Computed values

When a P atom occupying a N lattice site (P_N) (site 2 of 2) in Sc5MoN6 [C2/m] (1 in every 18 substituted) is calculated with vdW-DF3-opt1, the DOS near E_F (about ±0.4 eV) is 0.373 states/eV per atom.

We ran WC on the (010) surface of LaYCo2 [Amm2] (d_slab = 8.0 Å) and found that its E_vac − E_F is 2.3 eV.

We ran N12 on I substituting for Br in BaHOBr [Pnma] (1 in 8) and found that its calculated largest E_g near the Fermi energy is 4.246 eV and its calculated HOMO-LUMO gap is 4.246 eV.

We ran PBEsol on a neutral Sc-on-Ge antisite defect (Sc_Ge) in Sc4GeS2 [P2_1/m] (28 atoms per supercell) and found that its DOS near E_F (about ±0.4 eV) is 0.659 states/eV per atom.

When BaSrAu6Ga4 [P6/mmm] is calculated with PBEsol, the mixing energy relative to SrAu3Ga2 and BaAu3Ga2 in the P6/mmm structure is 2.408 meV/atom.

When the (101) surface of ordered NbW0.2Mo0.8 [P4/mmm] (d_slab = 12.5 Å) is calculated with HSE06 (remark: doubtful: it includes the strain energy of another functional's geometry), the E_surf is 3.3 J/m².

We ran r2SCAN on Sc substituting for Nb (next to 4 Nb and 4 Ti) in TiNb3 [P4/mmm] (16.7% Sc) and found that its unit-cell parameter c is 3.305 Å, its ⟨d⟩ from the doped site to its 8 NNs is 2.870 Å and its atomic volume change ΔΩ/Ω_0 is 2.680 %.

We ran r2SCAN+rVV10 on a neutral Ta vacancy (V_Ta) (next to 3 Ag, 9 Co and 4 Ta) in Ta4Co7Ag [R-3m] (36 atoms per supercell) and found that its DOS near E_F (about ±0.4 eV) is 1.026 states/eV per atom, its spin polarization P close to the Fermi level is -6.47 %, its total magnetic moment per cell is 33.98 μ_B and its max. atomic spin moment m_s is 1.704 μ_B.

We ran optB88-vdW on the (100) surface of Ir2Pt [I4/mmm] (8.2 Å film) and found that its E_vac − E_F is 5.4 eV.

We ran r2SCAN on a Be atom occupying a Sn lattice site (Be_Sn) in ζ′-Au5Sn (1 in every 4 substituted) (remark: doubtful) and found that its energy of substitution is 0.2 eV.

We ran PBEsol on the (100) surface of BaAl2Sn2 [I4/mmm] (d_slab = 9.3 Å) and found that its E_vac − E_F is 3.9 eV.

We ran r2SCAN on V2Mo [I4/mmm] and found that its mean atomic volume is 14 A^3/atom.

When the (100) surface of Mn2B [I4/mcm] (d_slab = 7.5 Å) is calculated with PBEsol (remark: doubtful), the E_surf is 4.1 J/m².

We ran r2SCAN on BiIn2GaS6 [P2_1/m] and found that its mean atomic volume is 24 A^3/atom.

We ran HSE12s on the (100) surface of TaMo [P4/nmm] (d_slab = 9.6 Å) (remark: doubtful: it includes the strain energy of another functional's geometry) and found that its E_surf is 3.6 J/m².

We ran r2SCAN+SOC on BaNi2SnSb [P4/nmm] and found that its DOS near E_F (about ±0.4 eV) is 0.672 states/eV per atom.